Simulation summary

BaGdAgSe3 in Cmcm | r²SCAN+rVV10 | gadolinium 4f band centre (filled states only, valence band top at zero): -4.87 eV | occupation n_4p per Se atom: 4.9 | selenium 4p band centre (filled states only, valence band top at zero): -2.16 eV